[r2SCAN+rVV10] a-SiOC (9 at.% C, H-free, Si42C10O64 supercell), reaction Si-C + HBr → Si-Br + H-C of one molecule with one Si-C bond, at one 1.97 Å bond picked for a low transition state, with the attacked Si bonded to 2 O and 2 C, and the leaving C to 4 Si at angles of 84°, 104° and 129° to the bond, with the molecule beside it, before it reacts (remark: the glass is a bond-switching model): d(Si–C) between the attacked and leaving atoms = 1.98 angstrom, Si–Br_mol distance at the attacked Si = 4.00 angstrom, interatomic distance between the reacting molecule's Br and the migrating H = 1.43 angstrom, C···H distance (leaving atom to transferred atom) = 4.09 angstrom